1. La3IrPt [C2/m]: DFT-r2SCAN average volume of lanthanum atoms by Bader partitioning 28.1 Å3, average volume of iridium atoms by Bader partitioning 35.0 Å3, average volume of platinum atoms by Bader partitioning 36.0 Å3